- Nb2RhC [R-3m]: DFT-PBEsol shear modulus 92 GPa, Young's modulus 245 GPa